{"formula": "TiMoAl6", "sg": "Cmmm, #65", "xc": "r2SCAN", "modulus of rigidity [GPa]": 110, "Young's modulus E [GPa]": 259}
{"formula": "LaCoSi", "sg": "P4/nmm, #129", "xc": "PBEsol", "modulus of rigidity [GPa]": 34, "Young's modulus E [GPa]": 85}
{"formula": "SrPdSnSe2S2", "sg": "P4/nbm, #125", "xc": "r2SCAN", "modulus of rigidity [GPa]": 15, "Young's modulus E [GPa]": 38}
{"formula": "CsTa26Nb4S4", "sg": "Fmmm, #69", "xc": "r2SCAN", "modulus of rigidity [GPa]": 38, "Young's modulus E [GPa]": 100}
{"formula": "CuVO3", "sg": "P-1, #2", "xc": "r²SCAN+U", "modulus of rigidity [GPa]": 28, "Young's modulus E [GPa]": 75}
{"formula": "Ti7O13", "sg": "C2/m, #12", "xc": "r2SCAN", "modulus of rigidity [GPa]": 76, "Young's modulus E [GPa]": 198}
{"formula": "BaSr2Fe2O6", "sg": "I4/mmm", "xc": "r²SCAN+U", "modulus of rigidity [GPa]": 54, "Young's modulus E [GPa]": 140}
{"formula": "LiHf6Zr10O29N", "sg": "P1, #1", "xc": "r2SCAN", "modulus of rigidity [GPa]": 94, "Young's modulus E [GPa]": 243}
{"formula": "Ba2Au2Si", "sg": "Cmcm", "xc": "r2SCAN", "modulus of rigidity [GPa]": 16, "Young's modulus E [GPa]": 41}
{"formula": "Cu2Mo3Se4", "sg": "P-1", "xc": "r2SCAN", "modulus of rigidity [GPa]": 25, "Young's modulus E [GPa]": 66}
{"formula": "Mg4Ta6GeC8", "sg": "P2/m, #10", "xc": "r2SCAN", "modulus of rigidity [GPa]": 89, "Young's modulus E [GPa]": 225}
{"formula": "Zn3AsTe2", "sg": "P6_3mc, #186", "xc": "r²SCAN+rVV10", "modulus of rigidity [GPa]": 15, "Young's modulus E [GPa]": 42}
{"formula": "RaTiO3", "sg": "P6_3/mmc, #194", "xc": "r²SCAN+rVV10", "modulus of rigidity [GPa]": 85, "Young's modulus E [GPa]": 216}
{"formula": "CuBTe2", "sg": "I-42d, #122", "xc": "r²SCAN+rVV10", "modulus of rigidity [GPa]": 47, "Young's modulus E [GPa]": 118}
{"formula": "MgO", "sg": "R-3m, #166", "xc": "r2SCAN", "modulus of rigidity [GPa]": 124, "Young's modulus E [GPa]": 298, "measured": "MgO (NaCl type, Fm-3m): Young's modulus 310 GPa (polycrystal); MgO (periclase, Fm-3m): shear modulus 131 GPa (298 K, isotropic aggregate (VRH))"}
{"formula": "GaTa52Se27", "sg": "P1, #1", "xc": "r²SCAN+D4", "modulus of rigidity [GPa]": 30, "Young's modulus E [GPa]": 78}
{"formula": "HfAs2", "sg": "Pnma", "xc": "r2SCAN", "modulus of rigidity [GPa]": 80, "Young's modulus E [GPa]": 197}
{"formula": "NaTe2", "sg": "I4/mcm, #140", "xc": "r2SCAN", "modulus of rigidity [GPa]": 12.6, "Young's modulus E [GPa]": 32.6}
{"formula": "BaLa2GeSe2", "sg": "Pmma, #51", "xc": "r²SCAN+rVV10", "modulus of rigidity [GPa]": 32, "Young's modulus E [GPa]": 81}
{"formula": "orthorhombic perovskite KHgF3", "xc": "r2SCAN", "modulus of rigidity [GPa]": 12, "Young's modulus E [GPa]": 34}
{"formula": "La2Co", "sg": "Pnma, #62", "xc": "r2SCAN", "modulus of rigidity [GPa]": 17, "Young's modulus E [GPa]": 44}
{"formula": "Be5Sb2Te4", "sg": "I4_1/amd, #141", "xc": "r2SCAN", "modulus of rigidity [GPa]": 41, "Young's modulus E [GPa]": 99}
{"formula": "CsNb5O13", "sg": "C2/m, #12", "xc": "r2SCAN", "modulus of rigidity [GPa]": 29, "Young's modulus E [GPa]": 78}
{"formula": "Li2Ta3N4", "sg": "P6_3/mmc, #194", "xc": "r2SCAN", "modulus of rigidity [GPa]": 170, "Young's modulus E [GPa]": 399}
{"formula": "TiNbSe4", "sg": "P2/m, #10", "xc": "r²SCAN+D4", "modulus of rigidity [GPa]": 26, "Young's modulus E [GPa]": 63}
{"formula": "La2AgPO2", "sg": "P6_3/mmc, #194", "xc": "r2SCAN", "modulus of rigidity [GPa]": 49, "Young's modulus E [GPa]": 128}
{"formula": "PrRhS3", "sg": "R-3, #148", "xc": "r2SCAN", "modulus of rigidity [GPa]": 22, "Young's modulus E [GPa]": 62}
{"formula": "Mg3Ni3Al2", "sg": "P4/mmm, #123", "xc": "r2SCAN", "modulus of rigidity [GPa]": 56, "Young's modulus E [GPa]": 138}
{"formula": "Mg2ThTe4", "sg": "Pnma, #62", "xc": "r²SCAN+rVV10", "modulus of rigidity [GPa]": 22, "Young's modulus E [GPa]": 58}
{"formula": "Rb2HgF4", "sg": "Cmce, #64", "xc": "r²SCAN+rVV10", "modulus of rigidity [GPa]": 11, "Young's modulus E [GPa]": 29}
{"formula": "Sc25Te36", "sg": "C2/m, #12", "xc": "r²SCAN+rVV10", "modulus of rigidity [GPa]": 25, "Young's modulus E [GPa]": 62}
{"formula": "Zr2WOs3", "sg": "R-3m, #166", "xc": "r2SCAN", "modulus of rigidity [GPa]": 82, "Young's modulus E [GPa]": 224}